HISS predicts that an N vacancy near the interface of SiO2 on Si3N4 (within a-Si3N4, 3.6 Å beyond interface 2, first shell of 3 Si) (remark: one site in one model; the same calculation in HSE06 missed its lab check) has a (0/-1) charge transition level above the VBM of amorphous Si3N4 of 3.59 eV.
harmonic transition-state theory on optB88-vdW//rev-vdW-DF2 gives the reaction Al(CH3CH(CH2)CH3)2* → Al(CH3CH(CH2)CH3)* + CH3CH(CH2)CH3* on Al-terminated Al3Ti(110) (remark: the same calculation in rev-vdW-DF2 missed its lab check on barriers; no saddle was found on the path) a 200 °C forward rate constant, log10(k/s⁻¹) of 12.4, a 300 °C forward rate constant, log10(k/s⁻¹) of 12.5, a 400 °C forward rate constant, log10(k/s⁻¹) of 12.6 and a log10 of the reverse reaction rate per site in s⁻¹ at unit coverages and 300 °C of 12.4.
r2SCAN+rVV10 gives the reaction C2H5O* + H2 → EtOH + H* at a full inhibitor layer of ethanol (bound by EtOH + OH* → C2H5O* + H2O; 5.6 per nm²) on Cu2O(100) with 5.6×10¹⁴ cm⁻² bridging OH (copper native oxide model) (A = 1.43 nm² per cell) a length of the new H-Cu bond in the product of 1.57 Å.
DFT (PBEsol) predicts that Sc-doped layered hexagonal ZnO with charge-compensating cation vacancies (Sc on 4.17%, vacancies on 2.08% of cation sites), layers held flat (fully relaxed Zn45Sc2O48 supercell, one special quasi-random structure) has an a lattice parameter of 3.420 Å and a lattice constant c of 4.479 Å.
B2GP-PLYP-D3(BJ)//ωB97X-D3(BJ) predicts that the gas-phase dissociation SbH2(SiMe3) → SbH(SiMe3) + H (remark: not checked against measurements) has a bond dissociation energy at 0 K of 2.70 eV.
LAK on r2SCAN geometries predicts that a Ga atom (neighbours O at 1.78, 1.80 and 1.86 Å; nearest metal Zn at 3.01 Å; 1.8 Å from the defect) at an O vacancy (charge +1; the missing O was bonded to 2 Ga and 1 Zn; nearest metals Ga at 1.8 Å, Ga at 1.9 Å, Zn at 2.1 Å, Ga at 3.2 Å and In at 3.5 Å) in a-In–Ga–Zn–O with cation ratio In:Ga:Zn = 10:1:1 (remark: a learned potential made the glass; it may ionize in a larger cell; this form is never the stable one in HSE06) has a l = 0 component of the spin population in the atom's PAW augmentation sphere of 0.031 electrons, a p-electron spin moment of the atom within its PAW sphere of 0.048 electrons and a d component of the site-projected spin magnetisation (PAW sphere) of 0.011 electrons.
ωB97M-V//r2SCAN+rVV10 predicts that the reaction Zr* + 4 F* + 2 HBr(g) → Zr vacancy + ZrF2Br2(g) + 2 HF(g) at a top Zr atom (originally bonded to 6 F) on (-111) face of β-ZrF4 (surface area of 1.80 nm² per cell) (remark: r2SCAN+rVV10 missed its lab check on which materials etch) has an overall reaction energy per atom removed of 3.17 eV.
r2SCAN+rVV10 gives H2 adsorbed on bare wurtzite ZnO(10-10) (coverage 0.75 per nm², intact) an adsorption energy, defined as E(adsorbate/surface) − E(surface) − E(free adsorbate) of -0.21 eV.